crystal	symmetry	system	functional	lowest Cd–Ge antisite pair formation energy [eV]
Cd₂Ge₂As₃P	C2, #5	elements: Cd and Ge	r2SCAN+rVV10	1.31